Simulation summary

compound, space group, case, functional, theoretical direct band gap [eV]
MoSTe, R3m, biaxially strained by +1.5% in the (0001) plane, PBE0, 2.518
Zr3GeO8, Cmmm, -, r²SCAN, 2.877